Task: estimate the HSE06+D3(BJ) result for Al5GaTe6 [Cm] (remark: doubtful: it includes the strain energy of another functional's geometry).
Answer: energy of mixing from GaTe and AlTe in the C2/m structure -1.560 meV/atom